## orthorhombic NiTaTi (Fmmm)
DFT (PBEsol) results
remark: without LO-TO splitting
highest optical phonon frequency at Γ: 329 cm⁻¹

## tetragonal CoFe2NiP4Pd4 (I-42m), sheared by +6.75% between the [100] and [001] axes
DFT (r2SCAN) results
remark: without LO-TO splitting
highest optical phonon frequency at Γ: 458 cm⁻¹

## tetragonal AlCuHg2S4 (I-42m), lattice parameters set to CuHg2AlSe4 values
MACE-MPA-0 (machine-learned potential) results
remark: without LO-TO splitting
highest optical phonon frequency at Γ: 302 cm⁻¹

## tetragonal MoPdZr2 (P4/mmm), lattice parameters set to Ti2MoPd values
PET-MAD-S 1.6 (machine-learned potential) results
remark: without LO-TO splitting
highest optical phonon frequency at Γ: 267 cm⁻¹

## CuZnGe (F-43m), on the lattice of AuZnGe
AM05 results
remark: without LO-TO splitting
highest optical phonon frequency at Γ: 141 cm⁻¹

## Sc3Ru2Al (P4/mmm)
hybrid DFT (HSE06) results
remark: without LO-TO splitting
highest optical phonon frequency at Γ: 339 cm⁻¹

## hexagonal Ag2Hf (P6/mmm)
optB86b-vdW results
remark: without LO-TO splitting
highest optical phonon frequency at Γ: 186 cm⁻¹

## Zr2NTe (P63/mmc)
PET-MAD-S 1.6 (machine-learned potential) results
remark: without LO-TO splitting
highest optical phonon frequency at Γ: 443 cm⁻¹